Computed values

| Crystal | Space group | Case | Method | Density of states within about 0.4 eV of the Fermi level [states/eV per atom] |
|---|---|---|---|---|
| MgSc2Hf | R-3m | neutral Mg vacancy, 36-atom cell | r2SCAN+rVV10 | 1.198 |